First-principles data

When the cubic BaAuGa(001) surface [P2$_{1}$3] (6.9 Å thin film) is calculated with r2SCAN+SOC, the electronic DOS in a window of about ±0.2 eV centered on the Fermi energy is 0.523 states/eV per atom.
When the cubic TiFeIrGa(110) surface [F$\bar{4}$3m] (10.5 Å thin film) is calculated with vdW-DF2, the electronic DOS in a window of about ±0.2 eV centered on the Fermi energy is 0.603 states/eV per atom, the spin polarization near the Fermi level is -27.79 % and the largest atomic spin magnetic moment is 1.681 μB.
When a 2D form of rhombohedral Ge$_{3}$Te$_{4}$ [R$\bar{3}$m] (layer count 2) is calculated with rVV10 (remark: doubtful), the electronic DOS in a window of about ±0.2 eV centered on the Fermi energy is 0.711 states/eV per atom.
When the (100) surface of Ta5Pt [Cmmm] (10.0 Å film) is calculated with r2SCAN+SOC, the electronic DOS in a window of about ±0.2 eV centered on the Fermi energy is 0.931 states/eV per atom.
When the orthorhombic CoGa$_{2}$(001) surface [Cmcm] (17.2 Å thin film) is calculated with r2SCAN+rVV10, the electronic DOS in a window of about ±0.2 eV centered on the Fermi energy is 0.449 states/eV per atom.
We ran PBEsol on tetragonal TaAl$_{6}$ [I4/mmm] and found that its electronic DOS in a window of about ±0.2 eV centered on the Fermi energy is 0.363 states/eV per atom.
When the orthorhombic Sr$_{3}$Bi$_{2}$O(110) surface [Cmcm] (11.3 Å thin film) is calculated with HSE06 (remark: doubtful), the electronic DOS in a window of about ±0.2 eV centered on the Fermi energy is 0.121 states/eV per atom.
When the monoclinic SrCaAg(001) surface [C2/m] (14.5 Å thin film) is calculated with r2SCAN+SOC, the electronic DOS in a window of about ±0.2 eV centered on the Fermi energy is 0.810 states/eV per atom.
When a (0001) film of TiCo3 (about 8 Å thick, with Pt for the outermost Ti) is calculated with BEEF-vdW (remark: doubtful), the electronic DOS in a window of about ±0.2 eV centered on the Fermi energy is 1.043 states/eV per atom, the spin polarization near the Fermi level is -62.61 % and the largest atomic spin magnetic moment is 1.555 μB.
When the cubic YRhPdZn(110) surface [F$\bar{4}$3m] (11.4 Å thin film) is calculated with r²SCAN, the electronic DOS in a window of about ±0.2 eV centered on the Fermi energy is 0.411 states/eV per atom.
We ran LDA on tetragonal ordered InP$_{0.2}$As$_{0.8}$ [I4/mmm] and found that its electronic DOS in a window of about ±0.2 eV centered on the Fermi energy is 0.552 states/eV per atom.
When the (11-20) surface of FeCo6Pd [P3m1] (5.0 Å film) is calculated with HSE06 (remark: doubtful: the run may have ended in a false, metastable or unconverged electronic or spin state), the electronic DOS in a window of about ±0.2 eV centered on the Fermi energy is 0.221 states/eV per atom and the spin polarization near the Fermi level is 17.73 %.
When the tetragonal Lu$_{2}$Ni$_{2}$In(100) surface [P4/mbm] (10.8 Å thin film) is calculated with optPBE-vdW (remark: doubtful), the electronic DOS in a window of about ±0.2 eV centered on the Fermi energy is 0.668 states/eV per atom.
We ran PBEsol on the (110) surface of Y3Au2Zn [P4/mmm] (10.1 Å film) and found that its electronic DOS in a window of about ±0.2 eV centered on the Fermi energy is 0.763 states/eV per atom.
We ran PBEsol on the rhombohedral Sc$_{4}$Rh$_{2}$AuCu(10$\bar{1}$0) surface [R$\bar{3}$m] (6.6 Å thin film) and found that its electronic DOS in a window of about ±0.2 eV centered on the Fermi energy is 0.746 states/eV per atom.
When a (11$\bar{2}$0)-oriented slab of Sc$_{2}$InS (~9 Å thick, indexed on the ordered crystal's axes) is calculated with HSE06, the electronic DOS in a window of about ±0.2 eV centered on the Fermi energy is 0.503 states/eV per atom.
We ran rVV10 on monoclinic V$_{2}$Se$_{3}$ [C2/m] and found that its electronic DOS in a window of about ±0.2 eV centered on the Fermi energy is 0.471 states/eV per atom.
When ScCu4P2 [R-3m] is calculated with PBEsol, the electronic DOS in a window of about ±0.2 eV centered on the Fermi energy is 0.190 states/eV per atom, the modulus of rigidity (Hill average) is 49.31 GPa, the polycrystalline Young's modulus (Hill) is 132.4 GPa, the elastic stiffness constant C$_{11}$ is 255.8 GPa, the elastic stiffness constant C$_{12}$ is 132.2 GPa and the elastic stiffness constant C$_{13}$ is 74.76 GPa.
We ran HSE06 on Sr3In4Al2 [C2/m] and found that its electronic DOS in a window of about ±0.2 eV centered on the Fermi energy is 0.330 states/eV per atom.
When the hexagonal ScAuGa(11$\bar{2}$0) surface [P6$_{3}$/mmc] (6.6 Å thin film) is calculated with r²SCAN (remark: doubtful), the electronic DOS in a window of about ±0.2 eV centered on the Fermi energy is 0.748 states/eV per atom.
We ran HSE06 on a (001)-oriented slab of Mg$_{2}$Zr$_{2}$Zn (~10 Å thick, indexed on the ordered crystal's axes, outermost Mg replaced by Hg) and found that its electronic DOS in a window of about ±0.2 eV centered on the Fermi energy is 0.505 states/eV per atom.
When the trigonal SrInAlGe$_{2}$(11$\bar{2}$0) surface [P3m1] (6.5 Å thin film) is calculated with LDA, the electronic DOS in a window of about ±0.2 eV centered on the Fermi energy is 0.298 states/eV per atom.
We ran r²SCAN on a (110) film of CrZn4 (about 13 Å thick ({210} on the underlying cubic axes), with Ag for the outermost Zn) and found that its electronic DOS in a window of about ±0.2 eV centered on the Fermi energy is 0.299 states/eV per atom and its spin polarization near the Fermi level is -7.98 %.
When the tetragonal ZrTiCu(100) surface [P4/nmm] (4.6 Å thin film) is calculated with HISS, the electronic DOS in a window of about ±0.2 eV centered on the Fermi energy is 0.914 states/eV per atom.